r2SCAN run on InGaZnO4 in a low-density amorphous state at 5.53 g/cm³, Ga atom (bonded to 4 O; 2.65 Å from the defect) at interstitial H (charge -1; as H on metal; nearest metals Zn at 1.8 Å, In at 1.9 Å, Ga at 2.6 Å, Zn at 2.7 Å and Ga at 3.4 Å) (remark: such values missed their lab check; a learned potential made the glass; usually not the lowest form at this charge) finished: nuclear quadrupole coupling constant C_Q of ⁷¹Ga = -23.0 MHz, η (EFG) = 0.54
r2SCAN run on m-HfO2(010) between two W(110) contacts (5.6 extra O/nm²), Hf atom (bonded to 7 O at 2.01 to 2.29 Å; 5.4 Å into the monoclinic HfO2(010) from the electrode's outer plane) in a stack (remark: one small model of the interface) finished: ground-state Bader charge of Hf = 2.73 e
r2SCAN+rVV10 run on adsorption system of ZrCl4 on hydroxylated HfO2(001) (monoclinic phase), 7.6 bridging OH nm^-2, coverage 0.95 per nm², intact finished: net QTAIM charge of the adsorbate = -0.11 e, vacuum-level change caused by the adsorbate = 1.23 eV
r2SCAN run on a-In-Zn-O (cation ratio In:Zn = 1:1), O atom (bonded to 4 In at 2.15 to 2.45 Å), defect-free, quenched sample 2 (remark: such values missed their lab check; a learned potential made the glass) finished: ¹⁷O C_Q = 1.70 MHz, η (EFG) = 0.84
binary-encounter-Bethe (BEB) theory on Hartree-Fock orbitals with an ωB97M-V threshold run on gaseous PH2(NEtMe), name: (ethylmethylamino)phosphine (remark: not checked against measurements) finished: total electron impact ionisation cross-section at 70 eV = 14.5 Å², total electron impact ionisation cross-section at 100 eV = 14.0 Å², total electron impact ionisation cross-section at 200 eV = 11.0 Å², total electron impact ionisation cross-section at 500 eV = 6.36 Å², total electron impact ionisation cross-section at 1000 eV = 3.83 Å²
r2SCAN+rVV10 on rescaled rev-vdW-DF2 geometries run on O substituting for one Si atom at a depth of 1.5 Å in Si-terminated CoSi2(111) (remark: the same calculation in rev-vdW-DF2 missed its lab check on pure metals; the thin clean slab is slightly more stable with its upper planes slid; metastable, as the impurity lies over 1 eV lower away from the site) finished: energy to replace one silicon atom with oxygen, using gaseous H2O minus H2 as the source and solid silicon as the sink = 3.98 eV
ωB97M-V//ωB97X-D3(BJ) run on the gas-phase dissociative ionization e⁻ + Re(OH)3 → Re(OH)2⁺ + OH + 2 e⁻ (remark: not checked against measurements; includes a large, rough spin-orbit shift; a ground state's spin is unsure) finished: E_th (thermochemical, 0 K) = 11.61 eV
ωB97M-V//ωB97X-D3(BJ) run on the gas-phase dissociative ionization e⁻ + SiCl3(NH3) → SiCl2(NH3)⁺ + Cl + 2 e⁻ (remark: not checked against measurements) finished: E_th (thermochemical, 0 K) = 10.06 eV
ωB97M-V//ωB97X-D3(BJ) run on gaseous InCl3(OMe2), name: trichloro(dimethyl ether)indium finished: ΔE for cation relaxation from the neutral equilibrium structure = -1.07 eV, ΔE for anion relaxation from the neutral equilibrium structure = -1.37 eV
ωB97M-V/C-PCM//B3LYP-D4 run on the aqueous cleavage of the Si-O bond of Si(OH)F2-OSiH3 (a cluster model of SiO2) by F⁻, 6 further explicit waters, etchant at 1 mol/L, associative path (remark: this method missed its lab check) finished: G_rel of the 5th TS (Si-O bond scission, T = 25 °C, referenced to separated reactants) = 19.5 kJ mol⁻¹, relative Gibbs energy of the post-reaction complex (25 °C, separated reactants as zero) = -15.3 kJ mol⁻¹
PBEsol run on layered hexagonal GaN co-doped with 25 cat% Ca and 25 cat% Zr, held flat, stress-free, one quasi-random Ga24Ca12Zr12N48 cell (remark: not checked against measurements) finished: energy relative to the wurtzite phase = 108.9 meV per formula unit
CCSD(T)//ωB97X-D3(BJ) run on the gas-phase dissociation HfBr(NMe2) → HfBr + NMe2 (remark: not checked against measurements; the spin-orbit correction may lower a closed shell slightly too much) finished: BDE(0 K) = 4.21 eV